| compound | symmetry | case | functional | remark | result |
|---|---|---|---|---|---|
| molybdenum oxide Mo₅O₁₂ | Pbcn | - | r²SCAN+U | - | volume 18.1 Å³/atom |
| Li-Fe-Pt compound LiFe₂Pt | F4̄3m | - | r2SCAN | - | shear modulus 25 GPa; Young's modulus 69 GPa |
| chromium titanium vanadium sulfide CrTi₂V₂S₆ | R3̄ | - | r2SCAN | - | shear modulus 63 GPa; Young's modulus 154 GPa |
| tantalum molybdenum oxide TaMoO₄ | I4₁md | - | r²SCAN+U | - | formation energy -2.71 eV/atom |
| Ba₂SnGeO₆ | P6₃/mmc | - | r2SCAN | - | magnetic moment 0.00 μB/atom |
| Cs-Au-Sn compound CsAu₃Sn | Pm3̄m | - | r²SCAN+rVV10 | - | formation energy -0.11 eV/atom |
| lithium manganese phosphide LiMnP | P4/nmm | - | r2SCAN | - | largest atomic moment 3.83 μB; magnetisation 0.00 T; lead of parallel spins over the best other order -526 meV per magnetic atom |
| iron aluminum germanide Fe₁₈Al₂₀Ge | P2/m | double counting: fixed, bands: pbesol, kelvin: 600 | PBEsol+DMFT at 600 K with a fixed double counting | - | magnetic ions' share of the states at the poorer edge of the gap by DMFT, taken as 0 if there is no gap or a wide band sets it 0.00 % |
| MgGa2GeO6 | R3 | - | r2SCAN | - | magnetic moment 0.00 μB/atom |
| Cs₈MoAs₁₄S₄ | C2 | - | r²SCAN+rVV10 | - | density 3.75 g/cm³; energy above competing phases 37 meV/atom; cohesive energy 3.14 eV/atom |
| strontium magnesium oxide SrMg₄O₅ | P2₁/m | - | r2SCAN | - | volume 11.6 Å³/atom |
| BaGa₂GeTe₅ | Ima2 | - | r²SCAN+rVV10 | - | computed least direct gap 0.76 eV |
| Ca2PdWO6 | P21/c | - | r2SCAN | - | largest atomic moment 1.22 μB; magnetisation 0.00 T; lead of parallel spins over the best other order -68 meV per magnetic atom |
| Sc₃Si₄Bi₃ | P6̄2m | - | r²SCAN+rVV10 | - | density 6.44 g/cm³; energy above competing phases 89 meV/atom; cohesive energy 4.40 eV/atom; states at Fermi level 0.28 per eV per atom |
| cadmium manganese oxide Cd₂MnO₄ | Pbam | (111) facet | r²SCAN+U | - | ionization potential 5.44 eV |
| Cs2ReF6 | P-3m1 | - | r2SCAN | - | formation energy -2.80 eV/atom |
| GeTeSe (201̄) | P2₁/m | - | r²SCAN+rVV10 | - | surface energy 0.29 J/m2 |
| cesium nickel telluride Cs₂Ni₃Te₄ | Ibam | - | r²SCAN+rVV10 | - | magnetic moment 0.05 μB/atom |
| mercury cadmium beryllium telluride HgCd₂BeTe₄ | I4̄2m | - | r²SCAN+rVV10 | - | density 6.32 g/cm³; energy above competing phases 16 meV/atom; cohesive energy 2.56 eV/atom |
| Mn-Sn compound Mn₂Sn | P6₃/mmc | - | r2SCAN | - | formation energy -0.01 eV/atom |
| CuCr₃TeS₄ | Pna2₁ | - | r2SCAN | the magnetic order is undecided | magnetic moment 0.67 μB/atom |
| GaMoSbSe₅ | P3̄ | - | r²SCAN+rVV10 | - | formation energy -0.53 eV/atom |
| cesium silver iodide CsAgI₂ | C2/c | - | derived from r²SCAN and from the RPA on the volume (on r²SCAN's orbitals) | - | shrinkage by the RPA 5.3 % |
| Mo-Co-Pt compound MoCo₂Pt | I4̄m2 | - | r2SCAN | - | volume 13.1 Å³/atom |